Calculated properties

- ZrNbFe₄ [F4̄3m]: r²SCAN mean Bader charge (Zr) 1.43 e, mean Bader charge (Nb) 0.73 e, mean Bader charge (Fe) -0.54 e
- Ca₂Pd₄GaSb₃ [P4̄m2]: r²SCAN mean Bader charge (Ca) 1.45 e, mean Bader charge (Pd) -0.74 e, mean Bader charge (Ga) 0.28 e, mean Bader charge (Sb) -0.08 e
- Li2NiCr(PO4)2 [P21/m]: r2SCAN+U mean Bader charge (Li) 0.91 e, mean Bader charge (Ni) 1.41 e, mean Bader charge (Cr) 1.56 e, mean Bader charge (P) 3.86 e, mean Bader charge (O) -1.56 e
- La₂CF₂ [P3̄m1]: r²SCAN mean Bader charge (La) 1.89 e, mean Bader charge (C) -2.09 e, mean Bader charge (F) -0.84 e
- Rb2GdIrO6 [Fm-3m]: r²SCAN mean Bader charge (Rb) 0.85 e, mean Bader charge (Gd) 2.17 e, mean Bader charge (Ir) 2.46 e, mean Bader charge (O) -1.05 e
- Sc₃ZrIn₄ [Pmma]: r²SCAN mean Bader charge (Sc) 1.25 e, mean Bader charge (Zr) 0.78 e, mean Bader charge (In) -1.13 e
- Pr₂Fe₂O₃Se₂ [I4/mmm]: r²SCAN mean Bader charge (Pr) 2.12 e, mean Bader charge (Fe) 1.14 e, mean Bader charge (O) -1.37 e, mean Bader charge (Se) -1.21 e
- CrHfN [P4/nmm]: r²SCAN mean Bader charge (Cr) -0.05 e, mean Bader charge (Hf) 1.96 e, mean Bader charge (N) -1.91 e